Formula & Space group & Theory & Result \\
\hline
triclinic RhV₃S₆ & P1̄, No. 2 & r2SCAN & mean Bader basin volume (Rh) 13.9 Å³; mean Bader basin volume (V) 9.2 Å³; mean Bader basin volume (S) 20.9 Å³ \\
monoclinic K₂Tl₂P₂S₆ & C2/m, No. 12 & r²SCAN+SOC & valence spin splitting 0.00 meV; valence spin splitting coefficient α 0.00 eV Å; conduction spin splitting 0.00 meV; conduction spin splitting coefficient α 0.00 eV Å \\